compound, space group, functional, remark, result
CuLiB₂Se₄, I4̄, DFT-r2SCAN, -, total magnetic moment per atom 0.00 μB/atom
CrFeCaO₄, Imma, DFT-PBE, -, mass density 4.27 g cm⁻³; energy relative to competing phases 101 meV atom⁻¹; crystal binding energy relative to isolated atoms 5.31 eV atom⁻¹
delafossite CuTaN2, R-3m, DFT-r2SCAN, the crystal is unstable, energy liberated on incorporation of O₂ 7.47 eV per molecule
PdBiO₂I, Cmcm, r²SCAN+rVV10, -, mass density 7.85 g cm⁻³; energy relative to competing phases 160 meV atom⁻¹; crystal binding energy relative to isolated atoms 3.58 eV atom⁻¹
Be₄Ni₃Fe, P4/mmm, DFT-r2SCAN, -, total magnetic moment per atom 0.00 μB/atom
ZnGe₂P₂, P1, DFT-HSE06, -, calculated energy band gap 1.50 eV
CrCoCs₂S₄, C2, DFT-r2SCAN, -, average volume per atom 29.6 Å3/atom
BaLuCuFeO5, P4mm, "r²SCAN linear response, Monte Carlo", -, T_N (linear response) 434 K
V₂Ni₃S₆, R3̄, DFT-r2SCAN, -, average volume per atom 15.3 Å3/atom
U₃Ce₄O₁₂, P3̄m1, r²SCAN+U, the magnetic order is undecided, total magnetic moment per atom 0.53 μB/atom
U3BC3, P4/nmm, DFT-PBE, -, mass density 13.25 g cm⁻³; energy relative to competing phases 10 meV atom⁻¹; crystal binding energy relative to isolated atoms 7.21 eV atom⁻¹; density of states at the Fermi energy 1.41 per eV per atom
CsC₂N₃, P6̄2m, r²SCAN+rVV10, -, enthalpy of formation -0.27 eV atom⁻¹